DFT results

With PET-OMAD-S (machine-learned potential), we obtain for a (100)-oriented surface of WGeSi (I4mm, no. 107) (6.6 Å film) a surface energy of 2.47 J/m².
Calculations on the (001) surface of Au2AgSn (Cmcm) (12.3 Å film) with r²SCAN (remark: doubtful: it includes the strain energy of another functional's geometry) yield a surface energy of 0.52 J/m².
Calculations on a (001)-oriented surface of ordered W$_{0.5}$Mo$_{0.5}$ (P2$_1$/m, no. 11) (20.7 Å film) with PBE yield a surface energy of 2.99 J/m².
With PET-OMat-S (machine-learned potential), we obtain for a (11$\bar{2}$0)-oriented surface of PdTeSe (P3m1, no. 156) (9.7 Å film) a surface energy of 0.56 J/m².